Formula, Space group, System, Functional, Result
ScSb₃Se₄Te₂, Pm, -, HSE06+D3, a-axis lattice constant 7.076 Å; lattice constant b 4.032 Å; lattice constant c 10.15 Å; mass per unit volume 5.787 g/cm^3; mean nearest-neighbor separation 2.775 Å; lattice parameter β (conventional cell) 103.6 deg
CuCo₄, -, "(110) slab, ~12 Å slab cut parallel to the {210} planes of the cubic parent structure", PBEsol, a-axis lattice constant 3.496 Å; lattice constant b 7.775 Å; mean nearest-neighbor separation 2.389 Å; thickness t measured between outermost atomic centres 10.64 Å
HfTi2Se6, P-31m, -, r²SCAN+D3(BJ), a-axis lattice constant 6.261 Å; lattice constant c 6.097 Å; mass per unit volume 6.001 g/cm^3; mean nearest-neighbor separation 2.572 Å; average interlayer spacing 6.097 Å
Mn7Fe9, Pm-3m, -, PBEsol, a-axis lattice constant 5.550 Å
Nb₇BaO₉, P4/mmm, "Zn_Nb center (site 3 of 3), 1 out of 14", r²SCAN, a-axis lattice constant 4.191 Å; lattice constant c 12.46 Å; mean distance between the dopant and its 4 nearest neighbours 2.217 Å; ΔV_atom/V_atom -0.372 %
GaCu₂Mn, P4/mmm, "Sn_Ga center, 1 out of 8", r²SCAN, a-axis lattice constant 3.739 Å; lattice constant c 3.741 Å; mean distance between the dopant and its 12 nearest neighbours 2.703 Å; ΔV_atom/V_atom 1.981 %
V6AlSn, Pm-3, "Ge substituting for Al, 1 in 4", r²SCAN, a-axis lattice constant 4.856 Å; mean distance between the dopant and its 12 nearest neighbours 2.663 Å; ΔV_atom/V_atom -0.321 %
BeHg2Te3, Cm, -, r²SCAN, a-axis lattice constant 7.644 Å; lattice constant b 13.20 Å; lattice constant c 7.232 Å